Computed values

compound; symmetry; system; functional; electron affinity (EA) [eV]
monoclinic Al4AsSb3; Cm, no. 8; (010) surface plane, 4.3 Å film; TPSS; 3.7
PtS2; -; neutral S-on-Pt antisite in a sheet, 36-atom cell; HSE06 hybrid DFT; 4.5
tetragonal thallium cadmium tin telluride Tl2CdSnTe4; I-42m, no. 121; (100) surface plane, 8.7 Å film; r²SCAN+rVV10; 4.3
orthorhombic Ga2BAs3; Imm2, no. 44; (100) surface plane, 7.6 Å film; revPBE+D3(BJ); 4.1
SrHfO3; Pnma; (001) surface, 5.7 Å film; DFT (PBEsol); 2.0
rhombohedral GaAlNP; R3m, no. 160; (11-20) surface plane, 5.3 Å film; DFT (PBE); 4.6
orthorhombic SnGeO4; Cmmm, no. 65; (010) surface plane, 9.8 Å film; HSE06@PBE; 6.1
1T-HfS2; P-3m1; sheet, 4 layers; r2SCAN meta-GGA; 5.2